Simulation summary

SrFeCO2 in P4/mmm, AFM, alternating (110) planes; hybrid DFT (HSE06); net magnetic moment μ: 0.00 Bohr magnetons per atom
CrMnPt2Cd2 in Pm; optB88-vdW; net magnetic moment μ: 0.00 Bohr magnetons per atom
K2FeCoSe4 in C2; DFT (PBEsol); net magnetic moment μ: 0.13 Bohr magnetons per atom
LuDyFe4 in F-43m, +1.2% biaxial strain parallel to (001); DFT (PBEsol); net magnetic moment μ: 0.14 Bohr magnetons per atom